Calculated properties

crystal, space group, case, method, remark, result
La₁₂Ni₆Ag, Im-3, H in an interstitial position, r²SCAN, -, H–host binding energy for a single guest atom 0.90 eV; effective volume of one added hydrogen atom 3.0 Å3; change in total magnetization of the cell upon insertion of one H atom 0.00 μB
Ti₅Si₄, P4₁2₁2, H in an interstitial position, r²SCAN, -, H–host binding energy for a single guest atom 0.23 eV; effective volume of one added hydrogen atom 0.7 Å3; change in total magnetization of the cell upon insertion of one H atom 0.00 μB
scheelite-type YVO₄, -, H in an interstitial position, r²SCAN, -, H–host binding energy for a single guest atom -0.60 eV; effective volume of one added hydrogen atom 3.7 Å3; change in total magnetization of the cell upon insertion of one H atom 1 μB
ScNiP, Pnma, H in an interstitial position, r²SCAN, -, H–host binding energy for a single guest atom -0.69 eV; effective volume of one added hydrogen atom 2.5 Å3; change in total magnetization of the cell upon insertion of one H atom 0.00 μB
Ge₃Si₁₃, P1, H in an interstitial position, r²SCAN, may include the filling of a band, H–host binding energy for a single guest atom -1.68 eV
Mo₂Si, I4/mcm, H in an interstitial position, r²SCAN, -, H–host binding energy for a single guest atom 0.09 eV; effective volume of one added hydrogen atom 2.6 Å3; change in total magnetization of the cell upon insertion of one H atom 0.00 μB
Cu₇Ga₅, P-1, H in an interstitial position, r²SCAN, -, H–host binding energy for a single guest atom -0.93 eV; effective volume of one added hydrogen atom 6.1 Å3; change in total magnetization of the cell upon insertion of one H atom 0.00 μB
IrO₃, R-3c, H in an interstitial position, r²SCAN, -, H–host binding energy for a single guest atom 1.81 eV; effective volume of one added hydrogen atom 2.3 Å3; change in total magnetization of the cell upon insertion of one H atom 0.00 μB
Pd₇SnSb₂, I4/mmm, H in an interstitial position, r²SCAN, -, H–host binding energy for a single guest atom -0.49 eV; effective volume of one added hydrogen atom 1.6 Å3; change in total magnetization of the cell upon insertion of one H atom 0.00 μB
MgHgSeS, R3m, H in an interstitial position, r²SCAN+rVV10, may include the filling of a band, H–host binding energy for a single guest atom -1.44 eV
Ni₂ZrSn, Fm-3m, H in an interstitial position, r²SCAN, -, H–host binding energy for a single guest atom -0.41 eV; effective volume of one added hydrogen atom 3.5 Å3; change in total magnetization of the cell upon insertion of one H atom 0.00 μB
TbTi₂Ga₄, I4/mmm, H in an interstitial position, revTPSS, in a cell of 14 atoms, H–host binding energy for a single guest atom 0.24 eV; effective volume of one added hydrogen atom 2.0 Å3